formula	space group	system	theory	result
carbon substituted for silicon at the (111) twin boundary in MnP-structured NiSi	-	2.63 solute atoms per nm²	r2SCAN	min. C-Si interatomic distance, d_min 1.88 Å; min. C-Ni interatomic distance, d_min 2.01 Å; Q_Bader of solute C -1.38 e; change in grain boundary normal expansion with respect to the clean boundary -0.22 Å
interstitially C-doped (101) twin boundary of C54-TiSi2	-	2.49 solute atoms per nm², with a the shortest axis and c the longest	r2SCAN	min. C-Si interatomic distance, d_min 1.85 Å; min. C-Ti interatomic distance, d_min 2.09 Å; Q_Bader of solute C -2.78 e; change in grain boundary normal expansion with respect to the clean boundary 0.16 Å
niobium disilicide (NbSi2)	#180	C interstitial migration, at the highest saddle for diffusion in three dimensions, C next to 2 Si and 1 Nb	r2SCAN	closest C-Si contact 1.76 Å; closest C-Nb contact 2.06 Å; distance from C to the nearest ideal Si lattice site 1.22 Å; site-to-site distance d for the C jump 1.07 Å